orthorhombic Sr₄STe₃ (Cmmm); HSE06; cell volume per atom: 35.0 A^3/atom
Sr2Ir2GaSi (P4mm); PBEsol; cell volume per atom: 22.5 A^3/atom
Zr2TiPt9 (P-3m1); EAM (force field); cell volume per atom: 16.7 A^3/atom
trigonal Rb₂LiRhBr₆ (P3̄m1); PBEsol; cell volume per atom: 29.3 A^3/atom
Cs2HgF4 (I4/mmm); PBEsol; cell volume per atom: 22.1 A^3/atom
Rh2AgZn3 (P4/mmm); r2SCAN+SOC; cell volume per atom: 14.0 A^3/atom
monoclinic Zr₄Pt₂NiPd (Pm); HSE06; cell volume per atom: 18.4 A^3/atom
PbClI (P3m1); vdW-DF-cx; cell volume per atom: 36.1 A^3/atom
orthorhombic Cs₂MgSn (Cmcm); r²SCAN; cell volume per atom: 48.0 A^3/atom
cubic MgCd₃Te₄ (Pm3̄m); LDA; cell volume per atom: 26.5 A^3/atom
tetragonal MgSnP (P4/nmm); r²SCAN; cell volume per atom: 26.4 A^3/atom
tetragonal Ag₄Cu₃ (I4/mmm); PBEsol; cell volume per atom: 14.4 A^3/atom